With DFT-HSE06, we obtain for In4Sn3O12 in No. 1 a strong-absorption onset (α = 10 μm⁻¹) of 4.133 eV, a reflectivity at 589 nm of 11.31 %, a refractive index at 589 nm of 2.013, an extinction coefficient k at 589 nm of 0.000, a refractive index at 193 nm of 2.135 and an extinction coefficient k at 193 nm of 0.498.
With r2SCAN+rVV10, we obtain for ordered Sn0.5Ge1.5O3 in No. 146 a strong-absorption onset (α = 10 μm⁻¹) of 3.675 eV, a reflectivity at 589 nm of 13.52 %, a refractive index at 589 nm of 2.163, an extinction coefficient k at 589 nm of 0.000, a refractive index at 193 nm of 1.833 and an extinction coefficient k at 193 nm of 0.840.
Calculations on HfTiSnS6 in No. 8 with r2SCAN+D3(BJ) yield a strong-absorption onset (α = 10 μm⁻¹) of 1.662 eV, a reflectivity at 589 nm of 34.80 %, a refractive index at 589 nm of 3.464, an extinction coefficient k at 589 nm of 1.151, a refractive index at 193 nm of 2.482 and an extinction coefficient k at 193 nm of 1.773.
Calculations on IrRhP4 in Pc with DFT-HSE06 yield a strong-absorption onset (α = 10 μm⁻¹) of 2.136 eV, a reflectivity at 589 nm of 40.06 %, a refractive index at 589 nm of 4.403, an extinction coefficient k at 589 nm of 0.437, a refractive index at 193 nm of 2.269 and an extinction coefficient k at 193 nm of 2.579.
Calculations on Ag2CdSnTeS2Se in No. 8 with TASK yield a strong-absorption onset (α = 10 μm⁻¹) of 2.285 eV, a reflectivity at 589 nm of 21.45 %, a refractive index at 589 nm of 2.674, an extinction coefficient k at 589 nm of 0.346, a refractive index at 193 nm of 2.278 and an extinction coefficient k at 193 nm of 1.290.
Calculations on CsRb2Au3As2 in C2/m with DFT-PBEsol yield a strong-absorption onset (α = 10 μm⁻¹) of 1.748 eV, a reflectivity at 589 nm of 41.12 %, a refractive index at 589 nm of 3.956, an extinction coefficient k at 589 nm of 1.520, a refractive index at 193 nm of 1.328 and an extinction coefficient k at 193 nm of 1.262.
With mBEEF, we obtain for NaCd2InS4 in I-42m a strong-absorption onset (α = 10 μm⁻¹) of 3.423 eV, a reflectivity at 589 nm of 16.14 %, a refractive index at 589 nm of 2.343, an extinction coefficient k at 589 nm of 0.001, a refractive index at 193 nm of 2.261 and an extinction coefficient k at 193 nm of 1.401.
Calculations on Pb2HfZrO6 in R-3 with DFT-HSE06 yield a strong-absorption onset (α = 10 μm⁻¹) of 4.400 eV, a reflectivity at 589 nm of 15.88 %, a refractive index at 589 nm of 2.325, an extinction coefficient k at 589 nm of 0.000, a refractive index at 193 nm of 3.028 and an extinction coefficient k at 193 nm of 1.506.
With SOGGA, we obtain for LiCu3Cl4 in No. 121 a strong-absorption onset (α = 10 μm⁻¹) of 3.607 eV, a reflectivity at 589 nm of 14.12 %, a refractive index at 589 nm of 2.195, an extinction coefficient k at 589 nm of 0.125, a refractive index at 193 nm of 2.168 and an extinction coefficient k at 193 nm of 0.910.
With DFT-r2SCAN, we obtain for Si2AsNO in No. 4 a strong-absorption onset (α = 10 μm⁻¹) of 3.380 eV, a reflectivity at 589 nm of 19.40 %, a refractive index at 589 nm of 2.574, an extinction coefficient k at 589 nm of 0.000, a refractive index at 193 nm of 2.145 and an extinction coefficient k at 193 nm of 1.607.
With revTPSS, we obtain for SiO2 (silicon dioxide) in No. 1 a strong-absorption onset (α = 10 μm⁻¹) of 8.162 eV, a reflectivity at 589 nm of 3.387 %, a refractive index at 589 nm of 1.451, an extinction coefficient k at 589 nm of 0.000, a refractive index at 193 nm of 1.586 and an extinction coefficient k at 193 nm of 0.001. Experiment gives SiO2 (amorphous) a refractive index of 1.46 (infrared).
Calculations on YScS3 in No. 63 with DFT-PBEsol yield a strong-absorption onset (α = 10 μm⁻¹) of 2.312 eV, a reflectivity at 589 nm of 31.33 %, a refractive index at 589 nm of 3.513, an extinction coefficient k at 589 nm of 0.313, a refractive index at 193 nm of 1.872 and an extinction coefficient k at 193 nm of 2.125.
With DFT-r2SCAN, we obtain for ordered Ag2HgSi0.5Ge0.5S4 in No. 6 a strong-absorption onset (α = 10 μm⁻¹) of 2.351 eV, a reflectivity at 589 nm of 24.83 %, a refractive index at 589 nm of 2.954, an extinction coefficient k at 589 nm of 0.289, a refractive index at 193 nm of 2.159 and an extinction coefficient k at 193 nm of 1.479.
With DFT-PBEsol, we obtain for ordered Mg0.8Zn0.2S0.2Te0.4Se0.4 in No. 1 a strong-absorption onset (α = 10 μm⁻¹) of 3.271 eV, a reflectivity at 589 nm of 22.04 %, a refractive index at 589 nm of 2.769, an extinction coefficient k at 589 nm of 0.014, a refractive index at 193 nm of 2.045 and an extinction coefficient k at 193 nm of 1.997.
With DFT-HSE06, we obtain for ordered MgTe0.75Se0.25 in No. 221 a strong-absorption onset (α = 10 μm⁻¹) of 3.449 eV, a reflectivity at 589 nm of 23.47 %, a refractive index at 589 nm of 2.879, an extinction coefficient k at 589 nm of 0.006, a refractive index at 193 nm of 2.445 and an extinction coefficient k at 193 nm of 2.335.
With DFT-HSE06, we obtain for Cs2LiAgCl4 in No. 99 a strong-absorption onset (α = 10 μm⁻¹) of 5.863 eV, a reflectivity at 589 nm of 6.278 %, a refractive index at 589 nm of 1.669, an extinction coefficient k at 589 nm of 0.000, a refractive index at 193 nm of 1.902 and an extinction coefficient k at 193 nm of 0.140.
Calculations on AgLiCdSiS4 in No. 82 with GW (G0W0 from r2SCAN) yield a strong-absorption onset (α = 10 μm⁻¹) of 4.260 eV, a reflectivity at 589 nm of 15.38 %, a refractive index at 589 nm of 2.291, an extinction coefficient k at 589 nm of 0.000, a refractive index at 193 nm of 2.444 and an extinction coefficient k at 193 nm of 1.249.
Calculations on BaTiP2O8 in No. 147 with HSE12s yield a strong-absorption onset (α = 10 μm⁻¹) of 5.031 eV, a reflectivity at 589 nm of 8.192 %, a refractive index at 589 nm of 1.802, an extinction coefficient k at 589 nm of 0.000, a refractive index at 193 nm of 1.631 and an extinction coefficient k at 193 nm of 0.246.
Calculations on In2CrO6 in I-42m with DFT-PBEsol yield a strong-absorption onset (α = 10 μm⁻¹) of 2.631 eV, a reflectivity at 589 nm of 23.59 %, a refractive index at 589 nm of 2.889, an extinction coefficient k at 589 nm of 0.020 and a refractive index at 193 nm of 2.121.
Calculations on Ca8BiSbTe4Br2 in C222 with TM yield a strong-absorption onset (α = 10 μm⁻¹) of 2.071 eV, a reflectivity at 589 nm of 29.52 %, a refractive index at 589 nm of 3.293, an extinction coefficient k at 589 nm of 0.510, a refractive index at 193 nm of 1.420 and an extinction coefficient k at 193 nm of 1.825.
With DFT-r2SCAN, we obtain for ZnTa2O6 (zinc tantalate) in No. 5 a strong-absorption onset (α = 10 μm⁻¹) of 4.913 eV, a reflectivity at 589 nm of 13.61 %, a refractive index at 589 nm of 2.169, an extinction coefficient k at 589 nm of 0.000, a refractive index at 193 nm of 2.325 and an extinction coefficient k at 193 nm of 1.509.
With AK13, we obtain for ZnCd4S5 in I-4 a strong-absorption onset (α = 10 μm⁻¹) of 3.907 eV, a reflectivity at 589 nm of 14.70 %, a refractive index at 589 nm of 2.243, an extinction coefficient k at 589 nm of 0.000, a refractive index at 193 nm of 2.296 and an extinction coefficient k at 193 nm of 1.156.
Calculations on MgGeP2 (magnesium germanium phosphide) in No. 43 with N12-SX yield a strong-absorption onset (α = 10 μm⁻¹) of 3.089 eV, a reflectivity at 589 nm of 26.35 %, a refractive index at 589 nm of 3.110, an extinction coefficient k at 589 nm of 0.000, a refractive index at 193 nm of 2.124 and an extinction coefficient k at 193 nm of 2.589.
Calculations on ZrS (zirconium monosulfide) in No. 109 with optB88-vdW yield a strong-absorption onset (α = 10 μm⁻¹) of 0.717 eV, a reflectivity at 589 nm of 47.73 %, a refractive index at 589 nm of 3.331, an extinction coefficient k at 589 nm of 2.595, a refractive index at 193 nm of 2.600 and an extinction coefficient k at 193 nm of 2.237.